DFT results

Formula & System & Method & Remark & Result \\
\hline
bare Cu(111) & ordered monolayer of the amine C18H39N (R-NH2 → RNH2*, R = octadecyl), 5.21 molecules per nm², 2 per cell & rev-vdW-DF2 & not checked against measurements & reaction energy per molecule (from the uncoated surface and the gas, negative if favourable) -1.96 eV; reaction energy per area (from the uncoated surface and the gas, negative if favourable) -10.2 eV/nm²; work function of the uncoated surface 5.07 eV \\
bare monoclinic HfO2(-111) & ordered monolayer of the thiol C12H10S (R-SH → RS* + H*, R = biphenyl-4-yl, H* on a surface anion), 4.58 molecules per nm², 2 per cell & r2SCAN+rVV10 on rev-vdW-DF2 geometries & not checked against measurements; protons moved, so the layer isn't quite the equation's product & reaction energy per molecule (from the uncoated surface and the gas, negative if favourable) -1.75 eV \\
clean α-Al2O3(0001) surface & ordered monolayer of the alcohol C10H5F17O (R-OH → RO* + H*, R = 1H,1H,2H,2H-perfluorodecyl, H* on a surface anion), areal density 2.56 nm⁻², 1-molecule supercell & r2SCAN+rVV10 on rev-vdW-DF2 geometries & not checked against measurements & reaction energy per molecule (from the uncoated surface and the gas, negative if favourable) -2.89 eV \\
clean Ru(0001) & ordered monolayer of the thiol C12H26S (R-SH → RS* + ½ H2, R = dodecyl), areal density 5.29 nm⁻², 1-molecule supercell & r2SCAN+rVV10 on rev-vdW-DF2 geometries & not checked against measurements & reaction energy per molecule (from the uncoated surface and the gas, negative if favourable) -3.21 eV; work function of the uncoated surface 5.16 eV \\